PtNiAgAl<sub>3</sub> (space group P4mm, no. 99)
functional: AM05
density of states within about 0.2 eV of the Fermi level: 0.294 states/eV per atom

RuPtP (space group F-43m)
functional: HSE06 hybrid DFT
density of states within about 0.2 eV of the Fermi level: 0.261 states/eV per atom
mean Fermi velocity: 10.91 10⁵ m/s

RhAlCu<sub>4</sub> (space group P4/mmm, no. 123)
functional: DFT (PBEsol)
density of states within about 0.2 eV of the Fermi level: 0.495 states/eV per atom
shear modulus (Hill average): 47.02 GPa
Young's modulus (Hill average): 129.3 GPa
elastic constant C11: 179.5 GPa
elastic constant C12: 169.4 GPa
elastic constant C13: 165.6 GPa

Pt<sub>2</sub>Cu (space group C2/c, no. 15), on the lattice of Al2Cu
functional: r2SCAN meta-GGA
density of states within about 0.2 eV of the Fermi level: 1.157 states/eV per atom
Drude plasma energy (mean over directions): 4.657 eV
resistivity times mean free path, ρλ (mean over directions): 8.139 10⁻¹⁶ Ω m²

Ni<sub>6</sub>SnAs (space group P4/mmm, no. 123)
functional: SCAN
density of states within about 0.2 eV of the Fermi level: 0.616 states/eV per atom

V<sub>2</sub>MoAu (space group P4/nmm, no. 129)
functional: DFT (PBEsol)
density of states within about 0.2 eV of the Fermi level: 0.773 states/eV per atom
shear modulus (Hill average): 72.72 GPa
Young's modulus (Hill average): 195.9 GPa
elastic constant C11: 340.3 GPa
elastic constant C12: 151.1 GPa
elastic constant C13: 163.8 GPa

MgZrZn (space group P4/nmm, no. 129), +3.6% biaxial strain in the (001) plane
functional: HSE12s
density of states within about 0.2 eV of the Fermi level: 0.572 states/eV per atom
energy relative to the unstrained cell: 2.002 meV/atom
mean in-plane stress, positive in tension: -0.571 GPa

alpha-Ti (space group P63/mmc)
functional: DFT-LDA
density of states within about 0.2 eV of the Fermi level: 1.219 states/eV per atom
mean Fermi velocity: 2.558 10⁵ m/s